First-principles data

## BaTm2O4 in Cmcm, No. 63
r2SCAN results
hydrogenic donor ionization energy E_D: 38.7 meV
donor Bohr radius: 10.2 Å
static relative permittivity ε_r screening a point charge: 18.1

## BeCdGe2P4 in I-4
r2SCAN results
hydrogenic donor ionization energy E_D: 26.4 meV
donor Bohr radius: 22.4 Å
static relative permittivity ε_r screening a point charge: 12.1

## Cu2HgSiSe3S in Cm, No. 8
r2SCAN results
hydrogenic donor ionization energy E_D: 5.6 meV
donor Bohr radius: 83.0 Å
static relative permittivity ε_r screening a point charge: 15.4

## Mg2CdSeS2 in Cmc2_1, No. 36
r2SCAN results
hydrogenic donor ionization energy E_D: 70.0 meV
donor Bohr radius: 14.1 Å
static relative permittivity ε_r screening a point charge: 7.4

## ScSbS3 in P2_1/m, No. 11
r²SCAN+rVV10 results
hydrogenic donor ionization energy E_D: 64.8 meV
donor Bohr radius: 6.9 Å
static relative permittivity ε_r screening a point charge: 16.6

## wurtz-stannite Cu2MgSiS4
r2SCAN results
hydrogenic donor ionization energy E_D: 62.3 meV
donor Bohr radius: 14.4 Å
static relative permittivity ε_r screening a point charge: 8.0

## AlSiTe in R-3m
r²SCAN+rVV10 results
hydrogenic donor ionization energy E_D: 129.3 meV
donor Bohr radius: 6.0 Å
static relative permittivity ε_r screening a point charge: 9.2

## TlSe-type thallium indium selenide
r²SCAN+rVV10 results
hydrogenic donor ionization energy E_D: 11.0 meV
donor Bohr radius: 25.0 Å
static relative permittivity ε_r screening a point charge: 26.7

## NaAgAl2Se4 in I-4, No. 82
r2SCAN results
hydrogenic donor ionization energy E_D: 51.3 meV
donor Bohr radius: 18.4 Å
static relative permittivity ε_r screening a point charge: 7.6

## Cd4Te2SeS in I-42m, No. 121
r²SCAN+rVV10 results
hydrogenic donor ionization energy E_D: 13.5 meV
donor Bohr radius: 51.6 Å
static relative permittivity ε_r screening a point charge: 10.3

## CuPt-ordered GaAlAs2
r2SCAN results
hydrogenic donor ionization energy E_D: 9.2 meV
donor Bohr radius: 66.5 Å
static relative permittivity ε_r screening a point charge: 11.8

## Ag2GeTeS2 in Imm2, No. 44
r²SCAN+rVV10 results
hydrogenic donor ionization energy E_D: 10.9 meV
donor Bohr radius: 54.2 Å
static relative permittivity ε_r screening a point charge: 12.1

## BaGe7N10 in Pc
r2SCAN results
hydrogenic donor ionization energy E_D: 18.7 meV
donor Bohr radius: 23.1 Å
static relative permittivity ε_r screening a point charge: 17.0

## half-Heusler LiCdP
r2SCAN results
hydrogenic donor ionization energy E_D: 5.8 meV
donor Bohr radius: 75.2 Å
static relative permittivity ε_r screening a point charge: 16.5

## CuAlTeS in I2_12_12_1, No. 24
r²SCAN+rVV10 results
hydrogenic donor ionization energy E_D: 41.4 meV
donor Bohr radius: 18.5 Å
static relative permittivity ε_r screening a point charge: 9.4

## InSiSe3 in P-31m, No. 162
r²SCAN+rVV10 results
hydrogenic donor ionization energy E_D: 14.7 meV
donor Bohr radius: 40.0 Å
static relative permittivity ε_r screening a point charge: 12.4

## Ag2GaAlS4 in I-4
r2SCAN results
hydrogenic donor ionization energy E_D: 46.8 meV
donor Bohr radius: 18.6 Å
static relative permittivity ε_r screening a point charge: 8.3

## BaHgO2 in R-3m, No. 166
r2SCAN results
hydrogenic donor ionization energy E_D: 212.2 meV
donor Bohr radius: 4.7 Å
static relative permittivity ε_r screening a point charge: 7.9

## CsNa2PS4 in I-42m, No. 121
r2SCAN results
hydrogenic donor ionization energy E_D: 367.6 meV
donor Bohr radius: 3.4 Å
static relative permittivity ε_r screening a point charge: 6.5

## CdZn3Se4 in I-42m, No. 121
r²SCAN+rVV10 results
hydrogenic donor ionization energy E_D: 18.2 meV
donor Bohr radius: 41.2 Å
static relative permittivity ε_r screening a point charge: 9.6

## Zn4Se3S in I-42m, No. 121
r2SCAN results
hydrogenic donor ionization energy E_D: 24.0 meV
donor Bohr radius: 32.3 Å
static relative permittivity ε_r screening a point charge: 9.3

## MgZnS2 in I-42d, No. 122
r2SCAN results
hydrogenic donor ionization energy E_D: 69.4 meV
donor Bohr radius: 14.1 Å
static relative permittivity ε_r screening a point charge: 7.3

## BaSi4O9 in P321, No. 150
r2SCAN results
hydrogenic donor ionization energy E_D: 205.7 meV
donor Bohr radius: 4.5 Å
static relative permittivity ε_r screening a point charge: 8.6

## Sr4SnO6 in R-3c, No. 167
r2SCAN results
hydrogenic donor ionization energy E_D: 31.1 meV
donor Bohr radius: 15.2 Å
static relative permittivity ε_r screening a point charge: 15.1

## SnSi2O6 in C2/c, No. 15
r2SCAN results
hydrogenic donor ionization energy E_D: 209.0 meV
donor Bohr radius: 5.4 Å
static relative permittivity ε_r screening a point charge: 6.6

## Sm3SbO7 in Cmcm, No. 63
PBEsol results
hydrogenic donor ionization energy E_D: 15.34 meV
donor Bohr radius: 17.4 Å
hydrogenic acceptor level depth E_A − E_V: 91.02 meV
effective acceptor Bohr radius a_A: 3.5 Å
static relative permittivity ε_r screening a point charge: 27.6

## ZnGaAsS in Pmn21
r2SCAN results
hydrogenic donor ionization energy E_D: 13.9 meV
donor Bohr radius: 47.1 Å
static relative permittivity ε_r screening a point charge: 11.0

## wurtz-stannite Cu2MgSiSe4
r²SCAN+rVV10 results
hydrogenic donor ionization energy E_D: 30.5 meV
donor Bohr radius: 26.5 Å
static relative permittivity ε_r screening a point charge: 8.9

## K4CdAs2 in R-3m
r2SCAN results
hydrogenic donor ionization energy E_D: 71.8 meV
donor Bohr radius: 13.4 Å
static relative permittivity ε_r screening a point charge: 7.7

## CaSn(BO3)2 in R-3
r2SCAN results
hydrogenic donor ionization energy E_D: 210.2 meV
donor Bohr radius: 4.3 Å
static relative permittivity ε_r screening a point charge: 8.5

## AgMg2InTe4 in I-42m, No. 121
r²SCAN+rVV10 results
hydrogenic donor ionization energy E_D: 29.2 meV
donor Bohr radius: 27.7 Å
static relative permittivity ε_r screening a point charge: 8.9

## Ga2TeSe2 in Cc, No. 9
r²SCAN+rVV10 results
hydrogenic donor ionization energy E_D: 13.1 meV
donor Bohr radius: 44.5 Å
static relative permittivity ε_r screening a point charge: 12.3